Simulation summary

According to MACE-MPA-0 (machine-learned potential), kyanite (Al2SiO5) (P-1) has a formation energy per atom of -3.09 eV/atom. Experiment gives it a formation enthalpy of -2594.2 kJ/mol (kyanite, 298 K, assessed for consistency with phase equilibria).
At the vdW-DF-cx level, YTlGe (Cmcm) (remark: doubtful: it includes the strain energy of another functional's geometry) shows a formation energy per atom of -0.47 eV/atom.